DFT results

| Formula | Symmetry | Case | Method | Remark | Result |
|---|---|---|---|---|---|
| InAlPAs | R3m | -1.5% biaxial strain in the (0001) plane, other dimensions held | DFT-r2SCAN | - | directionally averaged hole effective mass (harmonic mean) 0.220 m_0 |
| KNbO6SrZr | P4/nmm | +2.25% equibiaxial strain in (001) | DFT-PBEsol | doubtful | directionally averaged hole effective mass (harmonic mean) 1.627 m_0 |
| Sb2Se3 | Pnma | +2% equibiaxial strain in (100) | PBEsol+D3(BJ) | - | directionally averaged hole effective mass (harmonic mean) 0.469 m_0 |
| Mg2O6SnTi | Pmm2 | - | DFT-PBEsol | doubtful | directionally averaged hole effective mass (harmonic mean) 1.721 m_0 |
| O4SiTi | Ima2 | external pressure of 3 GPa | DFT-PBE | doubtful | directionally averaged hole effective mass (harmonic mean) 1.877 m_0 |
| I-AuBr | I41/amd | -1.5% equibiaxial strain in (001) | PBE+D3(BJ) | - | directionally averaged hole effective mass (harmonic mean) 0.415 m_0; E(ε) − E(0) 0.972 meV/atom; direction-averaged in-plane stress σ_ip (positive for tension) -0.331 GPa |
| ordered Cd0.25Zn0.75Se | Pmm2 | +3.6% biaxial strain in (100), no Poisson relaxation | DFT-PBE | - | directionally averaged hole effective mass (harmonic mean) 0.170 m_0; direction-averaged in-plane stress σ_ip (positive for tension) 3.877 GPa |
| BiSeI | Pnma | on the lattice of BiSI | PBE+D3(BJ) | doubtful | directionally averaged hole effective mass (harmonic mean) 0.493 m_0 |
| B3BaLiS6 | Cc | +1% equibiaxial strain in (001) | DFT-PBE | doubtful | directionally averaged hole effective mass (harmonic mean) 1.791 m_0 |
| ScNbO4 | P-4m2 | - | WC | - | directionally averaged hole effective mass (harmonic mean) 1.253 m_0 |
| Cd2PbSeTe2 | Imm2 | - | PW91 | doubtful | directionally averaged hole effective mass (harmonic mean) 0.695 m_0 |
| ZnZrO3 | R3c | - | DFT-PBE | doubtful | directionally averaged hole effective mass (harmonic mean) 2.748 m_0 |